When the band of the umbrella of SiH3 bonded to Si (one mode per cell) at the reacting site after the step SiH3Cl(g) → SiH3* + Cl* (at the two atoms of one dimer (bare Si and bare Si)) on H/Si(001)-(2×1) (fully covered apart from the reacting sites) (2.4 nm² cell) is calculated with GGA-PBEsol (remark: the product may have lower forms), the harmonic wavenumber is 801 cm^-1.
When an O atom (bonded to 2 Ga and 2 Zn; 2.51 Å from the defect) at an O vacancy holding two H (charge 0; as two H on metals; the missing O was bonded to 2 Ga and 2 Zn; nearest metals Ga at 2.2 Å, Ga at 2.4 Å, Zn at 2.5 Å, Zn at 2.6 Å and Ga at 3.6 Å) in gallium zinc oxide (amorphous, 2 Ga per 1 Zn) is calculated with r²SCAN (remark: not checked against measurements; a learned potential made the glass; with the core hole its sign may differ), the O 1s BE shift (initial state only) vs. mean O BE of the defect-free film is -0.17 eV and the initial-state chemical shift of the O 1s XPS binding energy from the same atom's defect-free value is -0.12 eV.
When ring ligand loss from adsorbed Ni(cyclo[CCHCHCHCH])(NO) to give Ni(NO)* and cyclo[CCHCHCHCH]* on the Al termination of Ni$_{2}$Al$_{3}$(10$\bar{1}$1) is calculated with harmonic transition-state theory on rev-vdW-DF2 (remark: this method missed its lab check on barriers; a ligand is bound by another atom than usual; the surface itself rearranges; a lower path, on which other bonds change too, may exist; a lower minimum than the products' lies just after the saddle; DFT didn't follow the whole path), the log10 of the reverse reaction rate per site in s⁻¹ at unit coverages and 300 °C is -4.2.
When cleavage of the Si–O bond of Si(CH$_{3}$)$_{2}$(OH)–OSi(OH)$_{3}$, a molecular model of a low-κ organosilicate dielectric, by a pair of HF molecules in water (3 further explicit waters, etchant at 1 mol/L, its parts already together, associative path) is calculated with LC-ωPBE-D3(BJ)/SMD//B3LYP-D4 (remark: this method missed its lab check), the ΔG‡ at 25 °C (maximum rise in G from the reactants or any prior minimum) is 70.7 kJ/mol and the log₁₀(k$_{TST}$/s⁻¹) per bond (25 °C, [preassociated etchant] = 1 M) is 0.4.
When an O atom (bonded to 4 In; 2.75 Å from the defect) at an O vacancy holding one H (charge +1; as H on metal; the missing O was bonded to 4 In; nearest metals In at 2.1 Å, In at 2.1 Å, In at 2.4 Å, In at 2.5 Å and In at 3.5 Å) in In$_{2}$O$_{3}$ with an amorphous structure is calculated with HSE06 on r²SCAN geometries (remark: such values missed their lab check; a learned potential made the glass), the ¹⁷O quadrupole coupling constant (C_Q) is -2.06 MHz.
We ran optB88-vdW//rev-vdW-DF2 on SiH$_{3}$SiH$_{2}$ adsorbed on the (211) face of rhodium with an existing adlayer of 1.7 acac/nm² (1.78 nm² cell, acac: acetylacetonate) (remark: the same calculation in rev-vdW-DF2 missed its lab check on clean surfaces) and found that its ΔE$_{form}$ (ref. SiH$_{4}$(g) and H$_{2}$(g)) is -1.60 eV.
We ran r²SCAN+rVV10 on a shorted MFM stack of RuAl(110)/o-Hf$_{0.5}$Zr$_{0.5}$O$_{2}$(001) (Pca21)/RuAl(110) (8 cation planes thick, ordered alloy, CsCl-type RuAl strained to fit the film, abrupt single-domain model, polarization counted from cubic fluorite, with 1/2 O added for each outermost cation at its top interface, polarized toward the top interface) (remark: not checked against measurements) and found that its out-of-plane polarization ratio P$_{mid}$-film/P$_{bulk}$ is 100 %.
When aqueous In-Sb scission with HBr as the etching species (In(OH)$_{2}$(H$_{2}$O)-SbH$_{2}$ cluster for InSb) (3 further explicit waters, etchant at 1 mol/L, its parts already together, a path on which the metal first binds the new group) is calculated with LC-ωPBE-D3(BJ)/SMD//B3LYP-D4 (remark: this method missed its lab check; the vibrations don't confirm a saddle; includes the metal's uptake of water; the metal may hold too few waters), the G$_{rel}$ of the 1st TS (forming In–Br bond, 25 °C, zero at separated reactants) is -36.4 kJ/mol.
We ran r²SCAN on an H atom (neighbours Ga at 1.69 Å (which has 3 O), Zn at 1.76 Å (3 O); nearest O at 2.62 and 2.73 Å) at an O vacancy holding one H (charge 0; as H on metal; the missing O was bonded to 1 In, 1 Ga and 2 Zn; nearest metals Ga at 1.9 Å, Zn at 2.0 Å, Zn at 2.3 Å, In at 2.8 Å and Ga at 3.6 Å) in amorphous In-Ga-Zn oxide (In:Ga:Zn = 1:3:6) (remark: a learned potential made the glass; it may ionize in a larger cell; this form is never the stable one in HSE06) and found that its s-orbital spin population in the atom's PAW sphere is 0.003 electrons.
When B atoms dispersed at random in the lattice interstices of AlRu (#221) (6.1 per 100 lattice sites, atoms at rest, averaged over directions) is calculated with PBEsol + Kubo-Greenwood (remark: not checked against measurements), the residual resistivity ρ$_{0}$ is 18.8 μΩ-cm and the specific residual resistivity of the defects ρ$_{0}$/c is 3.1 μΩ cm per % of sites.
We ran DD-r²SCAN on Zn$_{\mathrm{Ga}}$ in CuAu-I ordered In$_{0.5}$Ga$_{0.5}$As (#115) (an ordered alloy, in its lowest form at each charge) (remark: not checked against measurements) and found that its relaxation volume at charge -1, Fermi level at the top of the valence band is -1.1 Å³, its relaxation volume ΔV$_{rel}$ of the -1 charge state, Fermi energy at the conduction band edge is -17.1 Å³, its biaxial strain coefficient of the formation energy ((001) plane, tensile strain positive) in charge state -1, Fermi energy at the valence-band maximum is 32 meV/% and its strain derivative of the defect formation energy, dE_f/dε, for uniaxial tensile stress along [100] (tetragonal cell axes), q = -1, E$_{F}$ at the VBM is 16 meV/%.
We ran DD-r²SCAN on the Nb$_{\mathrm{Hf}}$–Lu$_{\mathrm{Hf}}$ center in monoclinic HfO$_{2}$ (in its lowest form at each charge) (remark: the supercell may bias an open shell's anisotropy; not checked against measurements) and found that its min eig(P$_{ij}$), elastic dipole tensor, q = +1, E$_{F}$ − E$_{VBM}$ = 0 (positive for expansion) is 0.0 eV, its middle eigenvalue of the elastic dipole tensor, charge state +1, E$_{F}$ at the valence band maximum (positive for lattice expansion) is 2.0 eV and its P$_{1}$ in the +1 charge state for E$_{F}$ = E$_{v}$ (elastic dipole principal values ordered P$_{1}$ ≥ P$_{2}$ ≥ P$_{3}$, positive for dilatation of the crystal) is 4.1 eV.
When an ordered monolayer of the sulfonic acid C18H38O3S (R-SO3H → RSO3* + ½ H2, R = octadecyl) on clean Au(111) (3.92 molecules per nm², 2 per cell) is calculated with rev-vdW-DF2 (remark: this kind of calculation missed its lab check; without the herringbone reconstruction), the d$_{SAM}$ (top uncoated-surface atom to top adsorbate atom, excl. H) is 18.9 Å.
We ran ωB97M-V/SMD//B3LYP-D4 with 12 explicit outer waters on the acid dissociation [Pb(NH$_{3}$)$_{2}$(H$_{2}$O)$_{3}$]²⁺ ⇌ [Pb(NH$_{3}$)$_{2}$(OH)(H$_{2}$O)$_{2}$]⁺ + H⁺ in water (remark: this method missed its lab check; the method's mean absolute error on like measurements is 1.6 log units) and found that its ionisation constant pKa at 25 °C is 7.9 and its standard molar Gibbs energy of reaction at 25 °C is 44.9 kJ/mol.
We ran B3LYP-D4/C-PCM on the aqueous cleavage of the Si-O bond of SiF$_{3}$-OSi(OH)$_{3}$ (a cluster model of SiO$_{2}$) by water (helped by acetic acid) (3 further explicit waters, etchant at 1 mol/L, associative path) (remark: this method missed its lab check; a lower path may exist) and found that its ΔG at 25 °C from the lower to the upper of the two points defining the ωB97M-V barrier is 33.3 kJ/mol.
When the reaction Ru(C6H6)(chd)* → Ru(cyclo[CCHCHCHCHCH])(chd)* + H* on Ru(10-15) precovered with 11.8 H per nm² (1.69 nm² cell, chd: 1,3-cyclohexadiene) is calculated with r²SCAN+rVV10//rev-vdW-DF2 (remark: the same calculation in rev-vdW-DF2 missed its lab check on clean surfaces' barriers; an adsorbate's ring lies on the surface, and has nearly left its metal), the E$_{a}$ from the adsorbed reactant is 0.91 eV.
We ran rev-vdW-DF2 on CCHCHC adsorbed on Si-terminated hexagonal MoSi2(10-11) and found that its Bader net charge Q$_{ads}$ is -3.25 e, its ΔΦ (after minus before adsorption) at one adsorbate per 1.07 nm² is -0.49 eV and its top harmonic vibrational frequency of the adsorbed species is 3071 cm^-1.
When the mean spectrum of 64 random O atoms in amorphous oxide with a metal composition of In:Ga:Zn = 2:1:1 (defect-free, 1 eV broadening, energy scale calibrated to ZnO's measured peak) is calculated with LAK with a full core hole on r²SCAN geometries (remark: not checked against measurements; a learned potential made the glass), the absorption cross-section at the only O K-edge peak is 0.90 Mb.
We ran r²SCAN on N at a vacancy of Cu near Cu on Al's site in CuAl (C2/m) (replacing one 2d Al atom, cell with β = 125°) (remark: not checked against measurements; a lower pair with a displaced host atom isn't counted; probably only metastable against splitting into two defects) and found that its defect formation energy relative to the lowest-energy N site at the Cu-rich limit where a native defect becomes spontaneous is 0.65 eV, its defect formation energy relative to the lowest-energy N site at the Al-rich limit where a native defect becomes spontaneous is 1.56 eV and its formation energy relative to the most stable N site, at the midpoint of the chemical potential range is 1.11 eV.
When the O interstitial near the Al$_{2}$O$_{3}$/4H-SiC(0001) interface (5.2 Å into the amorphous Al2O3 from interface 2, the C face, (000-1), of 4H-SiC against Al2O3, bonded to 2 Al at charge 0, bonded to 3 Al at charge -2) is calculated with r²SCAN (remark: one site in one model; one charge is only metastable; its depth differs with its charge; the same calculation in HSE06 missed its lab check), the (-1/-2) charge transition level above the VBM of 4H-SiC is -0.67 eV.
When subsurface interstitial F under the Al/Co-terminated CoAl(110) surface (the most weakly bound atom of an adsorbed layer of 4.4 F atoms/nm² (3 per cell), with the others left on the surface, most stable site up to 2.15 Å deep) is calculated with rev-vdW-DF2, the F z-coordinate relative to the top atoms of the clean slab (positive towards vacuum) is -1.39 Å, the closest fluorine–aluminum contact distance is 1.86 Å, the closest fluorine–cobalt contact distance is 1.93 Å, the distance from F to its nearest F neighbor in the adlayer is 4.83 Å and the Bader charge on F is -0.95 e.
We ran r²SCAN on cleavage on the (100) plane of ZrO2 (P42/nmc) (tetragonal structure, cut between atomic planes 1.80 Å apart, with Zr and O outermost on both sides) and found that its unrelaxed separation energy at an opening displacement of 1.05 Å is 2.797 J m-2, its unrelaxed separation energy at an opening displacement of 1.4 Å is 3.462 J m-2, its unrelaxed separation energy at an opening displacement of 1.9 Å is 4.032 J m-2, its unrelaxed separation energy at an opening displacement of 2.6 Å is 4.400 J m-2, its unrelaxed separation energy at an opening displacement of 3.6 Å is 4.570 J m-2 and its decohesion energy for complete rigid separation is 4.622 J m-2.
We ran HSE06 on r²SCAN+rVV10 geometries on polar orthorhombic (Pca21) ZrO2 with Lu on 6.25% of the cation sites and compensating vacancies on 1.56% of the O sites ((001) film at -2% biaxial strain, one quasi-random Zr30Lu2O63 cell, uniform polarization reversal with oxygen crossing the cation planes, through Pbcm) and found that its computed E$_{gap}$ (at the transition state) is 4.44 eV.
When Mo$_{\mathrm{Al}}$ in wurtzite AlN (#186) (charge -1, 4 unpaired electrons, no free-carrier scattering, averaged over directions) is calculated with PBEsol (partly with r²SCAN force constants) + T-matrix and Boltzmann transport (remark: the same calculation in r2SCAN missed its lab check on dopants that give free carriers; the defect's scattering is probably a little low; leaves out scattering by the defect's spin or reorientation; rough, as an atom is too loosely held to be harmonic; rough, as its distortion may be an artifact of one k-point), the defect concentration giving Δκ$_{L}$/κ$_{L}$,0 = −10% at 300 K is 2.2e+18 cm⁻³ and the defect concentration giving Δκ$_{L}$/κ$_{L}$,0 = −50% at 300 K is 3.4e+19 cm⁻³.
When the elementary step IrO(CH$_{2}$CHCHCH$_{2}$)* + * → Ir(CH$_{2}$CHCHCH$_{2}$)* + O* on Ir(100) is calculated with rev-vdW-DF2 (remark: this method missed its lab check), the E$_{a}$ from the adsorbed reactant is 0.64 eV.
When Hf on Ge's site at the 90° Shockley partial in Ge (Fd-3m) (Burgers vector 1/6⟨112⟩, line along ⟨110⟩, glide plane (111), core structure: glide set, with the double-period reconstruction, one defect per 16.1 Å of line) is calculated with HSE06 on r²SCAN geometries (remark: not checked against measurements; an electronic state is unsure), the most stable charge state at the dislocation core with the Fermi level at mid-gap is 0.00 e, the most stable charge state in the bulk with the Fermi level at mid-gap is 0.00 e, the charge transition level ε(0/-1) at the dislocation core, relative to the bulk VBM is 0.46 eV and the charge transition level ε(-1/-2) at the dislocation core, relative to the bulk VBM is 0.55 eV.
When osmium diffusion via vacancies in AlRh (#221) (on Rh's site, paired with a vacancy of Rh) is calculated with optB86b-vdW on r²SCAN geometries (remark: not checked against measurements; activation energies built on it missed their lab check), the 3D migration barrier is 4.40 eV and the highest transition-state energy among the impurity hops, referenced to the ground-state impurity–vacancy complex is 4.40 eV.
When SiH3SiH2SiH2 adsorbed on Si-terminated MnP-type RhSi(011) (axes b < a < c) precovered with 12.6 Si per nm² (1.58 nm² cell) is calculated with r²SCAN+rVV10//rev-vdW-DF2 (remark: the same calculation in rev-vdW-DF2 missed its lab check on clean surfaces; the search may have missed a lower arrangement of the layer), the ΔE$_{form}$ (ref. SiH$_{4}$(g) and H$_{2}$(g)) is -0.87 eV and the change in E$_{ads}$ with respect to the pristine surface (positive = less strongly bound) is 1.16 eV.
We ran harmonic transition-state theory on r²SCAN+rVV10//rev-vdW-DF2 on the surface step IrCl(CO)$_{3}$* + H* → Ir(CO)$_{3}$* + HCl* on the Al/Ir-terminated IrAl(110) surface at a preadsorbed H coverage of 7.8 nm⁻² (1.02 nm² cell) (remark: the same calculation in rev-vdW-DF2 missed its lab check on clean surfaces' barriers; a bond is so stretched that an adsorbate may be little more than its pieces; an adsorbed state may be short-lived; the layer rearranges into a higher form than its reference, and a lower one may exist; may be too fast, as any rise to the separated fragments isn't counted) and found that its log10 k$_{fwd}$ (s⁻¹ per site, unit coverages) at 200 °C is -3.8, its log10 k$_{fwd}$ (s⁻¹ per site, unit coverages) at 300 °C is -1.0 and its log10 k$_{fwd}$ (s⁻¹ per site, unit coverages) at 400 °C is 1.0.
When P(CH$_{3}$)$_{3}$(ads) → P(CH$_{3}$)$_{2}$(ads) + CH$_{3}$(ads) on Al/Cu-terminated θ CuAl$_{2}$(101) is calculated with r²SCAN+rVV10//rev-vdW-DF2 (remark: not checked against measurements), the energy of reaction with all species adsorbed separately is -0.16 eV.
When the Ca$_{\mathrm{Y}}$–Ca$_{\mathrm{Y}}$ center in cubic Y$_{2}$O$_{3}$ (#206) (charge -1, spin 1/2, on the Y site with 6 O at a mean 2.28 Å and the Y site with 6 O at a mean 2.28 Å, about C1 symmetry, nucleus: O with 2 Y at 2.29 to 2.32 Å and 2 Ca at 2.49 to 2.63 Å, with the most spin) is calculated with HSE06 (remark: this charge is never the stable one), the p-orbital spin population in the atom's PAW sphere is 0.663 electrons.
We ran r²SCAN+rVV10 on the reaction Ti(NMe2)3* → Ti(NMe2)2* + NMe2* (further dissociation; following Ti(NMe2)4 → Ti(NMe2)3* + NMe2*; the grafted Ti is bonded to three Cu of the surface) on bare Cu(111) (0.88 nm² cell) (remark: not checked against measurements; a structure isn't fully relaxed; the saddle may be that of another motion) and found that its reaction barrier is 1.52 eV and its activation energy of the reverse reaction is 0.11 eV.